First-principles data

Calculations on C17H16INO2 (P2_1) with r2SCAN + SOC yield a valence-band spin splitting Δv of 3 meV and a conduction-electron spin splitting of 0.00 meV.
With r2SCAN + SOC, we obtain for Au2Se4O11 (C2/c) a valence-band spin splitting Δv of 0.00 meV, a valence-band spin-splitting constant of 0.00 eV Å, a conduction-electron spin splitting of 0.00 meV and a k-linear conduction-band spin-splitting coefficient of 0.00 eV Å.
Calculations on C12H18O2S (P-1) with r2SCAN + SOC yield a valence-band spin splitting Δv of 0.00 meV, a valence-band spin-splitting constant of 0.00 eV Å, a conduction-electron spin splitting of 0.00 meV and a k-linear conduction-band spin-splitting coefficient of 0.00 eV Å.
With r2SCAN + SOC, we obtain for NbAuRb2S4 (Fddd) a valence-band spin splitting Δv of 0.00 meV, a valence-band spin-splitting constant of 0.00 eV Å, a conduction-electron spin splitting of 0.00 meV and a k-linear conduction-band spin-splitting coefficient of 0.00 eV Å.
Calculations on TaBaKS4 (P2_1/m) with r2SCAN + SOC yield a valence-band spin splitting Δv of 0.00 meV, a valence-band spin-splitting constant of 0.00 eV Å, a conduction-electron spin splitting of 0.00 meV and a k-linear conduction-band spin-splitting coefficient of 0.00 eV Å.
Calculations on Al2AuCuS4 (I-42m) with r2SCAN + SOC yield a valence-band spin splitting Δv of 4 meV, a valence-band spin-splitting constant of 0.17 eV Å, a conduction-electron spin splitting of 0.00 meV and a k-linear conduction-band spin-splitting coefficient of 0.08 eV Å.
With r2SCAN + SOC, we obtain for Hg2PCl2 (C2/m) a valence-band spin splitting Δv of 0.00 meV, a valence-band spin-splitting constant of 0.00 eV Å, a conduction-electron spin splitting of 0.00 meV and a k-linear conduction-band spin-splitting coefficient of 0.00 eV Å.
With r2SCAN + SOC, we obtain for PdCdSr3O6 (R-3c) a valence-band spin splitting Δv of 0.00 meV, a valence-band spin-splitting constant of 0.00 eV Å, a conduction-electron spin splitting of 0.00 meV and a k-linear conduction-band spin-splitting coefficient of 0.00 eV Å.
Calculations on Tl3Y(BO3)2 (P-3m1) with r2SCAN + SOC yield a valence-band spin splitting Δv of 0.00 meV, a valence-band spin-splitting constant of 0.00 eV Å, a conduction-electron spin splitting of 0.00 meV and a k-linear conduction-band spin-splitting coefficient of 0.00 eV Å.
Calculations on Bi3CaO4Br3 (I4mm) with r2SCAN + SOC yield a valence-band spin splitting Δv of 73 meV, a conduction-electron spin splitting of 0.00 meV and a k-linear conduction-band spin-splitting coefficient of 0.18 eV Å.
Calculations on C14H12N2O4 (P-1) with r2SCAN + SOC yield a valence-band spin splitting Δv of 0.00 meV, a valence-band spin-splitting constant of 0.00 eV Å, a conduction-electron spin splitting of 0.00 meV and a k-linear conduction-band spin-splitting coefficient of 0.00 eV Å.
Calculations on CoSbP (Pbca) with r2SCAN + SOC yield a valence-band spin splitting Δv of 0.00 meV, a valence-band spin-splitting constant of 0.00 eV Å, a conduction-electron spin splitting of 0.00 meV and a k-linear conduction-band spin-splitting coefficient of 0.00 eV Å.
Calculations on C28H18N6 (P-1) with r2SCAN + SOC yield a valence-band spin splitting Δv of 0.00 meV, a valence-band spin-splitting constant of 0.00 eV Å, a conduction-electron spin splitting of 0.00 meV and a k-linear conduction-band spin-splitting coefficient of 0.00 eV Å.
Calculations on Ac4O2Se3F2 (P-3m1) with r2SCAN + SOC yield a valence-band spin splitting Δv of 0.00 meV, a valence-band spin-splitting constant of 0.00 eV Å, a conduction-electron spin splitting of 0.00 meV and a k-linear conduction-band spin-splitting coefficient of 0.00 eV Å.
With r2SCAN + SOC, we obtain for Cs2Ca2InCl7 (I4/mmm) a valence-band spin splitting Δv of 0.00 meV, a valence-band spin-splitting constant of 0.00 eV Å, a conduction-electron spin splitting of 0.00 meV and a k-linear conduction-band spin-splitting coefficient of 0.00 eV Å.
Calculations on Nb8BaO14 (Pbam) with r2SCAN + SOC yield a valence-band spin splitting Δv of 0.00 meV, a valence-band spin-splitting constant of 0.00 eV Å, a conduction-electron spin splitting of 0.00 meV and a k-linear conduction-band spin-splitting coefficient of 0.00 eV Å.
With r2SCAN + SOC, we obtain for ScN3O9 (P2_1/c) a valence-band spin splitting Δv of 0.00 meV, a valence-band spin-splitting constant of 0.00 eV Å, a conduction-electron spin splitting of 0.00 meV and a k-linear conduction-band spin-splitting coefficient of 0.00 eV Å.
Calculations on Al3AsSe3 (Cm) with r2SCAN + SOC yield a valence-band spin splitting Δv of 0.00 meV and a conduction-electron spin splitting of 0.00 meV.
With r2SCAN + SOC, we obtain for WCaO4 (P2/c) a valence-band spin splitting Δv of 0.00 meV, a valence-band spin-splitting constant of 0.00 eV Å, a conduction-electron spin splitting of 0.00 meV and a k-linear conduction-band spin-splitting coefficient of 0.00 eV Å.
With r2SCAN + SOC, we obtain for ZrTiIr2As2 (Pm) a valence-band spin splitting Δv of 0.00 meV, a valence-band spin-splitting constant of 0.06 eV Å and a conduction-electron spin splitting of 0.00 meV.
Calculations on C13H13N3O2 (P2_1) with r2SCAN + SOC yield a valence-band spin splitting Δv of 0.00 meV and a conduction-electron spin splitting of 0.00 meV.
Calculations on C13H13NO5 (Pc) with r2SCAN + SOC yield a valence-band spin splitting Δv of 0.00 meV and a conduction-electron spin splitting of 0.00 meV.
Calculations on MgCs2Cl4 (Pnma) with r2SCAN + SOC yield a valence-band spin splitting Δv of 0.00 meV, a valence-band spin-splitting constant of 0.00 eV Å, a conduction-electron spin splitting of 0.00 meV and a k-linear conduction-band spin-splitting coefficient of 0.00 eV Å.
With r2SCAN + SOC, we obtain for C5H2Cl3N (P2_1/c) a valence-band spin splitting Δv of 0.00 meV, a valence-band spin-splitting constant of 0.00 eV Å, a conduction-electron spin splitting of 0.00 meV and a k-linear conduction-band spin-splitting coefficient of 0.00 eV Å.